{"compound": "CoSi", "space_group": "P213", "system": "interstitial S, most stable site, S next to 3 Co and 2 Si, host Si displaced off the lattice sites", "method": "r2SCAN", "shortest S-Co interatomic distance [angstrom]": 1.95, "shortest S-Si interatomic distance [angstrom]": 2.02, "off-centre distance of sulfur from the closest ideal silicon site (vacated) [angstrom]": 1.21}